{"compound": "the reaction HCHO* → CH2* + O* on Ru(10-11)", "method": "optB88-vdW//rev-vdW-DF2", "remark": "the same calculation in rev-vdW-DF2 missed its lab check", "activation barrier from the adsorbed reactant [eV]": 0.65, "energy of the transition state relative to the gas-phase reactant [eV]": -1.20}
{"compound": "surface reaction CH2C(O)O_ads → CHC(O)O_ads + H_ads on single-crystal Ir(211)", "method": "optB88-vdW//rev-vdW-DF2", "remark": "the same calculation in rev-vdW-DF2 missed its lab check", "activation barrier from the adsorbed reactant [eV]": 0.76}
{"compound": "HCOOH* → CHOH* + O* on Mo(110) precovered with 5.3 Br/nm²", "system": "surface cell area 1.12 nm²", "method": "rev-vdW-DF2", "remark": "this method missed its lab check on clean surfaces' barriers; the layer rearranges into a higher form than its reference, and a lower one may exist; the barrier may be too high, as the path starts above the reactants' lowest state", "activation barrier from the adsorbed reactant [eV]": 0.37}
{"compound": "CH3N(CH)CH2CH2N(CH3)CH3(a) → CH3N(CH)CH2CH2N(CH2)CH3(a) + H(a) on CoAl(110)-Al/Co", "method": "rev-vdW-DF2", "remark": "this method missed its lab check", "activation barrier from the adsorbed reactant [eV]": 0.91}
{"compound": "reaction AlH(Me-amd)* → Al(Me-amd)* + H* on Rh(111)", "system": "Me-amd: N,N'-dimethylacetamidinate", "method": "RPBE//rev-vdW-DF2", "activation barrier from the adsorbed reactant [eV]": 0.02}
{"compound": "surface reaction NHNH_ads → NHN_ads + H_ads on single-crystal Cu(111)", "method": "r²SCAN+rVV10//rev-vdW-DF2", "remark": "the same calculation in rev-vdW-DF2 missed its lab check", "activation barrier from the adsorbed reactant [eV]": 1.27, "energy of the transition state relative to the gas-phase reactant [eV]": -0.07}
{"compound": "the reaction TaH(CH3)3Cl* → Ta(CH3)3Cl* + H* on Al-terminated Al3Ta(110)", "method": "r²SCAN+rVV10//rev-vdW-DF2", "remark": "the same calculation in rev-vdW-DF2 missed its lab check", "activation barrier from the adsorbed reactant [eV]": 0.59}